DFT results

ScRh6As4 (scandium rhodium arsenide) [P-6m2], V_As× (9-fold site), 33 atoms per supercell by HSE06 hybrid DFT (remark: doubtful: the average over energy may be far from the value at the Fermi level itself, and can even change the other way) -> DOS near E_F (about ±0.4 eV) 0.362 states/eV per atom
V2MoAl intermetallic [P42/mmc] by r2SCAN meta-GGA -> DOS near E_F (about ±0.4 eV) 1.137 states/eV per atom
IrCoNi2Al4 intermetallic [I4mm], V_Al× (site 1 of 2), 32 atoms per supercell by r2SCAN meta-GGA -> DOS near E_F (about ±0.4 eV) 0.462 states/eV per atom
Cl2CuFK [I4/mcm], Br_Cl, 1 out of 12 by BEEF-vdW -> DOS near E_F (about ±0.4 eV) 0.248 states/eV per atom